| Compound | Symmetry | Case | Method | Result |
|---|---|---|---|---|
| Sc<sub>3</sub>MgN | Pm-3m | - | r2SCAN meta-GGA | lattice constant a 4.512 Å |
| Zn5SSe3Te | R3m | (11-20) surface, 4.0 Å film | DFT (PBEsol) | electron affinity 3.24 eV |
| GaHg<sub>2</sub>AgS<sub>4</sub> | I-42m | - | r2SCAN meta-GGA | calculated band gap 0.52 eV |
| GeSi<sub>3</sub>C<sub>3</sub>Sn | P3m1 | P<sub>Si</sub> (site 2 of 6), 16.7% P-doped | SCAN+rVV10 | density of states within about 0.4 eV of the Fermi level 0.137 states/eV per atom |
| TiHfGe<sub>2</sub>O<sub>8</sub> | Imm2 | - | HSE06 hybrid DFT | calculated band gap 3.46 eV |
| InSr<sub>2</sub>SbO<sub>6</sub> | P2<sub>1</sub>/c | Cl<sub>O</sub> (site 3 of 3), 1/24 substitution | r2SCAN meta-GGA | lattice constant a 5.833 Å; lattice constant b 5.893 Å; lattice constant c 10.01 Å; mean distance from the doped site to its 2 nearest neighbours 2.459 Å; change in volume per atom 4.399 % |
| Co<sub>4</sub>Fe | P-3m1 | - | HSE06 hybrid DFT | calculated band gap 0.00 eV |
| full-Heusler SnNi<sub>2</sub>Zr (110) | - | 8.8 Å thin film | DFT (PBEsol) | surface energy 1.65 J/m2 |